Calculated properties

formula; system; method; remark; ¹⁷O C_Q [MHz]
low-density amorphous InGaZnO4 (5.53 g/cm³); O atom (bonded to 1 Ga and 2 Zn at 1.84 to 1.96 Å), defect-free, quenched sample 1; LAK on r2SCAN geometries; "such values missed their lab check; a learned potential made the glass"; 3.95